DFT results

Formula, Symmetry, Theory, Remark, Alloy formation enthalpy from the P1 parent compounds AgHg2I5 and AgZn2I5 [meV per atom]
triclinic AgZnHgI5, "P1, #1", AM05+U, doubtful: it includes the strain energy of another functional's geometry, -6.793